compound	symmetry	case	theory	remark	result
LaGa3	C2/m	(001) surface, 6.9 Å film	DFT (PBEsol)	-	surface energy γ 1.12 J m⁻²
Hg2SiTe4	I-42m, no. 121	(1 0 1) surface plane, 11.1 Å thick film	hybrid DFT (HSE06)	-	average distance from each atom to its closest neighbor 2.583 Å; film thickness measured between the outermost atomic centers 9.895 Å; minimum nearest-neighbour distance 2.469 Å
P4N6O	Pnnm, no. 58	(0 1 0) surface plane, 6.9 Å thick film	DFT (r2SCAN)	-	valence band maximum below the vacuum level 6.84 eV
TaPt2Ni	Pmmn	-	DFT (PBEsol)	-	lowest zone-center optical phonon frequency (negative if imaginary) 92.41 1/cm
Ta4Nb4AsP7	Cm	neutral Nb vacancy (site 4 of 4), 32-atom cell	WC	-	density of states within about 0.4 eV of the Fermi energy 0.392 states/eV per atom
Cd8S5Te3	Cm, no. 8	-	DFT (r2SCAN)	-	lattice parameter a 28.45 Å; cell length b 4.336 Å; lattice constant c 7.498 Å
Ag5Au3Al6	Amm2	-	DFT (PBEsol)	-	volume 16.1 Å³ per atom
Sc2La2Ge2N	I4/mmm, no. 139	-	hybrid DFT (HSE06)	-	density of states within about 0.4 eV of the Fermi energy 0.491 states/eV per atom
YMn2B2	I4/mmm	-	DFT (PBEsol)	-	density of states within about 0.2 eV of the Fermi energy 0.681 states/eV per atom; spin polarisation of the electronic states near the Fermi level 36.20 %; G_VRH 86.48 GPa; Hill-averaged Young's modulus 207.6 GPa; C11 201.9 GPa; C12 145.1 GPa
TeS2	C2, no. 5	2D sheet, 2 layers thick	sX-LDA	-	calculated min. direct gap 2.412 eV
iron cobalt silicide Fe4CoSi	P4/mmm, no. 123	(1 0 1) surface plane, 10.6 Å thick film	HISS	-	density of states within about 0.2 eV of the Fermi energy 0.194 states/eV per atom; spin polarisation of the electronic states near the Fermi level 15.17 %; maximum local spin moment 3.262 Bohr magnetons
vanadium iron aluminum silicide VFe4AlSi2	R-3m, no. 166	(11-20) surface plane, 3.9 Å thick film	DFT (PBEsol)	doubtful	work function φ 4.76 eV
SrPd intermetallic	P21/m, no. 11	-	hybrid DFT (HSE06)	-	density of states within about 0.4 eV of the Fermi energy 0.282 states/eV per atom
L12 FeNi3	-	gold substituting for iron (Au(Fe)), on 1 of 8 sublattice sites	rMS-RPBEl	-	density of states within about 0.4 eV of the Fermi energy 0.682 states/eV per atom; spin polarisation of the electronic states near the Fermi level -56.25 %; net spin magnetic moment per cell 37.81 Bohr magnetons; maximum local spin moment 3.094 Bohr magnetons
TiS	P-6m2	-	DFT (PBEsol)	-	density of states within about 0.4 eV of the Fermi energy 0.313 states/eV per atom
Ti3Ta2NbRu6 intermetallic	Fmm2, no. 42	hafnium substituting for titanium (Hf(Ti)) (site 3 of 3), on 1 of 6 sublattice sites	hybrid DFT (HSE06)	doubtful: it includes the strain energy of another functional's geometry	ΔE_sub 0.24 eV